| formula | space group | system | method | magnetic moment [μB/atom] |
|---|---|---|---|---|
| tetragonal FeNbZn2 | P4/mmm, tetragonal | (110) surface plane, slab thickness = 7.7 Å | BLYP | 0.6 |
| trigonal MnSe2Zn | P-3m1, trigonal | (10-10) surface plane, slab thickness = 13.0 Å | PBEsol | 1.2 |
| monoclinic Al2CoCuRu2 | P2/m, monoclinic | - | PBE | 0.2 |
| trigonal CuFeNi | P3m1, trigonal | - | PBEsol | 1.0 |
| B2 iron rhodium | - | (110) surface plane, slab thickness = 8.4 Å | PW91 | 2.1 |
| rhombohedral Bi2MnTe4 | R-3m, rhombohedral | 2D sheet, layer count 2 | r2SCAN | 0.7 |
| orthorhombic CoMnSi | Pnma, orthorhombic | (100) surface plane, slab thickness = 8.4 Å | BLYP | 1.3 |
| tetragonal Fe2NNiO | I4mm, tetragonal | - | PBE | 1.4 |